{"formula": "Na₂Sc₂USe₆", "sg": "C2/m, No. 12", "xc": "hybrid DFT (HSE06)", "computed smallest direct gap [eV]": 2.38}
{"formula": "MnHfF₆", "sg": "C2/m, No. 12", "xc": "hybrid DFT (HSE06)", "computed smallest direct gap [eV]": 6.30, "computed band gap in the presence of spin-orbit coupling [eV]": 5.87}